Simulation summary

Task: estimate the PBEsol on r²SCAN geometries result for the In(i) defect in Mo3Si (Pm-3n, #223) (remark: not checked against measurements; it pushes an atom of Si off its site).
Answer: E_sol(In) vs. bulk In 7.86 eV

Q: What does r²SCAN+rVV10 on rescaled r²SCAN geometries give for the bound P–vacancy pair, with the vacancy on the N site, in TaN (P-62m, #189) (P adjacent to 5 Ta and 2 N, including the cost of creating the vacancy, PH3 as P source with H2 as by-product, elemental reservoir for the removed N) (remark: not checked against measurements)?
A: The energy of solution ΔE_sol (ZPE not included) is 4.39 eV and the solution energy E_sol with r²SCAN ZPE is 4.24 eV.